{"formula": "Sn3SiGe4C8", "sg": "Fmm2", "xc": "LDA", "remark": "doubtful: it includes the strain energy of another functional's geometry", "excess enthalpy over a mechanical mixture of P-4m2 SiGeC2 and P-4m2 SnGeC2 [meV atom⁻¹]": 4.648}